compound, system, theory, m_e* [m_0]
AgBiCl4, free-standing 2D crystal, RPBE+D3, 0.57